HSE12s predicts that Sb_Si (next to 3 Si, 5 Ta and 2 V) in V2Ta4Si5 in C2/c, No. 15 (1 out of 20) has an average DOS within approximately ±0.4 eV of the Fermi level of 0.426 states/eV per atom.
LDA gives a neutral vanadium antisite on the Ga site in Ga2V5C3 in R-3m, No. 166 (40-atom host supercell) an average DOS within approximately ±0.4 eV of the Fermi level of 0.600 states/eV per atom.
HSE06 predicts that Zn5Ti2Si in Pbam, No. 55 has an average DOS within approximately ±0.4 eV of the Fermi level of 0.301 states/eV per atom.
HSE06 predicts that AlFe4Hf in F-43m, No. 216 has an average DOS within approximately ±0.4 eV of the Fermi level of 0.592 states/eV per atom, a spin polarisation of the electronic states near the Fermi level of -47.42 % and a largest local spin magnetic moment μ_spin of 2.673 Bohr magnetons.
PBEsol predicts that Si substituting for In (4-fold site) in Ba2AuIn3Al4 in P-4m2 (16.7% Si) (remark: doubtful) has an average DOS within approximately ±0.4 eV of the Fermi level of 0.342 states/eV per atom.
PBEsol gives neutral V_P (site 2 of 2) in zirconium monophosphide in R3m, No. 160 (28-atom host supercell) an average DOS within approximately ±0.4 eV of the Fermi level of 0.381 states/eV per atom.
MS-B86bl predicts that In2Pt5 in Cccm, No. 66 has an average DOS within approximately ±0.4 eV of the Fermi level of 0.519 states/eV per atom.
WC gives Cu9Ni2Li in P-3m1, No. 164 an average DOS within approximately ±0.4 eV of the Fermi level of 0.434 states/eV per atom and an energy of mixing ΔE_mix (reference states: LiCu3 and NiCu3, both in space group Pm-3m) of -20.36 meV/atom.
MS-B86bl predicts that neutral V_Pt in Ag5Pt in P4/mmm, No. 123 (24-atom host supercell) has an average DOS within approximately ±0.4 eV of the Fermi level of 0.358 states/eV per atom.
HSE12s gives neutral Zn_i in GaZn3Ba in I4mm, No. 107 (25-atom host supercell) an average DOS within approximately ±0.4 eV of the Fermi level of 0.369 states/eV per atom.
N12 predicts that CrGeO4 in I41md has an average DOS within approximately ±0.4 eV of the Fermi level of 0.208 states/eV per atom, a spin polarisation of the electronic states near the Fermi level of 99.26 % and a largest local spin magnetic moment μ_spin of 1.989 Bohr magnetons.
HSE12s predicts that neutral V_Sb (5-fold site) in InIr4Sr2Sb3 in P-4m2, No. 115 (40-atom host supercell) has an average DOS within approximately ±0.4 eV of the Fermi level of 0.430 states/eV per atom.